monoclinic WO2 (P21/c)
functional: DFT-r2SCAN
E_f: -2.07 eV/atom
experimental value: formation enthalpy = -570 kJ/mol, or -1.97 eV/atom (298 K)

gamma-copper monochloride
functional: HSEsol
E_f: -0.66 eV/atom
experimental value: formation enthalpy = -137.2 kJ/mol (nantokite, 298 K)